Ta₆Zn₇ (R3̄m) / r2SCAN / states at the Fermi level: 0.33 per eV per atom